DFT results

α-quartz silicon(IV) oxide (P3₂21, no. 154), N–F defect pair (N_O–Fᵢ), charge 0, C1 symmetry, local vibrational mode: the only one, shared by the defect's N and F, in a phonon gap by PBEsol at r²SCAN's lattice (remark: its lab check passed, but had no case like this) => harmonic wavenumber 981 cm-1
gaseous Co(NO)⁺, doublet, cation of: nitrosylcobalt by ωB97X-D3(BJ) => harmonic wavenumber (mode 1 of 4 in ascending order) 111 cm-1, harmonic wavenumber (mode 2 of 4 in ascending order) 250 cm-1, harmonic wavenumber (mode 3 of 4 in ascending order) 372 cm-1, harmonic wavenumber (mode 4 of 4 in ascending order) 2083 cm-1
hydroxylated α-Al2O3(0001), with 5.1 terminal OH and 5.1 bridging OH per nm², band of the O-H stretch of OH bonded to Al (7 modes per cell), 1.4 nm² cell by GGA-PBEsol (remark: such values missed their lab check in r2SCAN+rVV10) => harmonic wavenumber (intensity-weighted mean) 3782 cm-1
otherwise H-covered 4H-SiC(11-20), band of the rock of SiH3 bonded to C (mixed with the motion of the slab's own bonds; the higher in wavenumber of 2 such; one mode per cell) at the reacting site after the step SiH4(g) → SiH3* + H* (at two bonded surface atoms (bare Si and bare C)), 1.1 nm² cell by rev-vdW-DF2 (remark: the product may have lower forms) => harmonic wavenumber 633 cm-1
gaseous FeOBr⁺, quintet, cation of: bromooxoiron by ωB97X-D3(BJ) => harmonic wavenumber (mode 1 of 3 in ascending order) 192 cm-1, harmonic wavenumber (mode 2 of 3 in ascending order) 394 cm-1, harmonic wavenumber (mode 3 of 3 in ascending order) 997 cm-1
bare β-Si3N4(0001), band of the rock of CH3 bonded to C (mixed with the rock of CH2 bonded to C and N; the 4th highest in wavenumber of 4 such; one mode per cell) at the reacting site after the step Hf(NEtMe)4 → Hf(NEtMe)3* + NEtMe*, 1.5 nm² cell by r²SCAN+rVV10 (remark: such values missed their lab check in r2SCAN+rVV10; the product may have lower forms) => harmonic wavenumber 794 cm-1, harmonic wavenumber with D in place of H 586 cm-1
otherwise H-terminated Si(110), band of the bend of SiH bonded to three Si (4 modes per cell) at the reacting site before the step Cl* + H* → HCl(g) (at two bonded surface atoms (Ge-Cl and Ge-H)), supercell cross-section 1.3 nm² by rev-vdW-DF2 => harmonic wavenumber (intensity-weighted mean) 601 cm-1
hydroxylated (1̄11) face of monoclinic-phase HfO₂ with singly coordinated OH at 2.3 nm⁻² and bridging OH at 2.3 nm⁻², band of the O-H stretch of hydrogen-bonded OH bonded to two Hf (one mode per cell) at the reacting site before the step OH* + aniline → NHPh* + H2O, supercell cross-section 1.3 nm² by rev-vdW-DF2 (remark: such values missed their lab check in r2SCAN+rVV10) => harmonic wavenumber 2949 cm-1